DFT results

polar orthorhombic (Pca21) ZrO2 with La on 12.5% of the cation sites, Ce on 6.25% of the cation sites and compensating vacancies on 3.12% of the O sites, stress-free, one quasi-random Zr26La4Ce2O62 cell, single domain, axis 1 the long one and 3 along the polarization as counted from fluorite by hybrid DFT (HSE06) (remark: not checked against measurements; the polar phase is strongly distorted) -> elastic constant C11 298 GPa, elastic constant C22 366 GPa, elastic constant C33 366 GPa, elastic constant C23 129 GPa, elastic constant C13 99 GPa, elastic constant C12 112 GPa
an isolated pair of neutral As and I atoms, lowest electronic state found, head-on collision, by centre-of-mass energy by scalar-relativistic ωB97M-V (remark: not checked against measurements) -> distance of closest approach (at 1000 eV) 0.669 Å, distance of closest approach (at 3000 eV) 0.472 Å
Al3Sc in Pm-3m, cubic, substrate-free layer, 3.06 nm thick, parallel to the (100) plane, 15 atomic planes, both outermost planes Al, [011] transport at 300 K by PBEsol on rescaled r2SCAN geometries (remark: not checked against measurements) -> ballistic conductance per width 20.6 G₀/nm, ballistic conductance per cross-sectional area 0.521 ×10¹⁵ S/m², ratio to the bulk's ballistic conductance per area 0.905, ratio to the bulk's conductivity (at the same constant relaxation time) 0.855
ThCr2Si2-type YIr2Si2, orientation-averaged, single crystal, diffuse surface scattering (p = 0) by r2SCAN + a Boltzmann size-effect model (remark: not checked against measurements; its bulk resistivity comes from a calculation that missed its lab check) -> square-wire resistivity at 295 K (5 nm wide) 58.7 μΩ cm, square-wire resistivity at 295 K (10 nm wide) 39.5 μΩ cm, square-wire resistivity at 295 K (20 nm wide) 29.6 μΩ cm, square-wire resistivity at 295 K (50 nm wide) 23.8 μΩ cm
pair of neutral Ge and W atoms in vacuum, lowest electronic state found, relative to the separated-atom limit by scalar-relativistic Hartree-Fock (remark: not checked against measurements; lacks spin-orbit coupling, which matters here) -> interaction energy (1 Å apart) 183.4 eV, interaction energy (1.1 Å apart) 117.7 eV, interaction energy (1.2 Å apart) 76.90 eV, interaction energy (1.3 Å apart) 50.12 eV, interaction energy (1.4 Å apart) 32.62 eV, interaction energy (1.5 Å apart) 21.26 eV
amorphous In-Ga-Zn oxide (In:Ga:Zn = 1:3:2), O atom (bonded to 1 In and 2 Ga; 2.46 Å from the defect) at an O vacancy (charge 0; the missing O was bonded to 1 In and 3 Ga; nearest metals Ga at 1.4 Å, Ga at 1.5 Å, Ga at 2.4 Å, In at 2.4 Å and Ga at 3.2 Å) by DFT (r2SCAN) (remark: such values missed their lab check; a learned potential made the glass) -> quadrupole coupling C_Q of ¹⁷O 4.60 MHz, field-gradient asymmetry η 0.56
Σ7 (111) twist grain boundary in diamond-cubic Ge by DFT (r2SCAN) (remark: not checked against measurements) -> work of cleaving the perfect crystal on the boundary's planes 2.60 J/m²
NH3 adsorbed on Si-terminated hexagonal MoSi2(10-11) by rev-vdW-DF2 (remark: this method missed its lab check on binding energies) -> harmonic free energy of adsorption at 10 Pa (200 °C) 0.25 eV, harmonic free energy of adsorption at 10 Pa (300 °C) 0.48 eV, harmonic free energy of adsorption at 10 Pa (400 °C) 0.71 eV
zincblende GaN with 4.17% Gd cation substitution, zero stress, one Ga46Gd2N48 special quasirandom structure (SQS) by r2SCAN+rVV10 (remark: not checked against measurements) -> lattice constant a 4.523 Å
amorphous Si3N4 with 4.3 NH2 and 4.3 NH per nm², reaction phenol → OPh* + H* (by O-H scission, opening one of the surface's Si-N bonds), 1.16 nm² cell, gas at 10 Pa by transition-state theory on rev-vdW-DF2//r2SCAN+rVV10 (remark: this method missed its lab check on sticking probabilities; its edge-sharing tetrahedra may be unusually reactive; one patch of a glass that a learned potential made; the slab has a lower form) -> Arrhenius activation energy of the reaction from the adsorbed state (250 °C) 1.13 eV, log10 of the rate constant of the reaction from the adsorbed state in s⁻¹ (250 °C) 1.8, log10 of the reverse rate constant in s⁻¹ (250 °C) -1.0, log10 of the forward rate per site in s⁻¹, ignoring the reverse reaction (250 °C) -2.7
gas-phase reaction Bi(NEt2)3 → BiH(NEt2)2 + EtN=CHMe by ωB97M-V//PBE0-D3(BJ) (remark: not checked against measurements) -> reaction enthalpy at 298 K 75.7 kJ/mol, Gibbs energy of reaction at 298 K and 1 bar 16 kJ/mol, Gibbs energy of reaction at 500 K and 1 bar -27 kJ/mol, Gibbs energy of reaction at 700 K and 1 bar -70 kJ/mol
gaseous CuMe⁻, doublet, anion of: methylcopper by ωB97X-D3(BJ) -> zero-point energy 0.909 eV, lowest harmonic wavenumber 468 cm-1, highest harmonic wavenumber 3059 cm-1